Simulation summary

The (11-20) surface of wurtzite AlN (P63mc) (11.0 Å film) was studied in DFT (PBE), where its electron affinity equals 2.84 eV. In experiments on AlN (wurtzite, P63mc), the electron affinity is 1.9 eV (298 K).
Within optB88-vdW, a (11-20)-oriented surface of cesium hexafluoroantimonate (R-3, rhombohedral) (7.6-Å-thick slab) is found to have an electron affinity of 5.18 eV.
Within PBE+D3, a (010)-oriented surface of GeSi$_2$N$_4$ (P2$_1$/m, monoclinic) (5.9-Å-thick slab) is found to have an electron affinity of 4.58 eV.
A (110)-cut slab of aluminum arsenide (thickness ≈ 8 Å, P substituted for the outermost As) was studied in DFT (PBEsol), where its electron affinity equals 4.42 eV.
A (010)-oriented surface of TiSiN$_2$O (Cc, monoclinic) (11.6-Å-thick slab) was studied in HSE06 hybrid DFT, where its electron affinity equals 2.88 eV.
A (11-20)-oriented surface of HgCdSe$_2$ (P3m1, trigonal) (4.4-Å-thick slab) was studied in DFT (PBE), where its electron affinity equals 3.99 eV.
Within DFT (PBE), an isolated sheet of Mo$_3$S$_4$Se$_2$ (remark: doubtful) is found to have an electron affinity of 4.20 eV.
An isolated sheet of TiSnS$_4$ (C2/m, monoclinic) (1-layer slab) was studied in PBE+rVV10L, where its electron affinity equals 6.30 eV.
A (11-20)-oriented surface of Zn$_4$SSe$_2$Te (P3m1, trigonal) (8.2-Å-thick slab) was studied in r2SCAN+rVV10, where its electron affinity equals 3.54 eV.
The (11-20) surface of MgZnO2 (R-3m) (6.1 Å film) was studied in DFT (PBE), where its electron affinity equals 4.13 eV.
A (11-20)-oriented surface of CdZnSeTe (R3m, rhombohedral) (4.3-Å-thick slab) was studied in r2SCAN meta-GGA, where its electron affinity equals 3.32 eV.
Within r2SCAN meta-GGA, the (111) surface of diamond cubic Si (Fd-3m) (15.7 Å film, hydrogen-capped) is found to have an electron affinity of 3.79 eV.
Within r2SCAN meta-GGA, a sheet of Bi4Sb2STe8 (C2/m) (2 layers) is found to have an electron affinity of 4.45 eV.
A (001)-oriented surface of magnesium titanate (C2/m, monoclinic) (12.7-Å-thick slab) was studied in DFT (PBE), where its electron affinity equals 3.75 eV.
Within r2SCAN meta-GGA, a (010)-oriented surface of lanthanum tantalate (P2/c, monoclinic) (5.7-Å-thick slab) is found to have an electron affinity of 2.20 eV.
Within PBE+D4, a sheet of Sb2Te3 (R-3m) (3 layers) is found to have an electron affinity of 4.32 eV.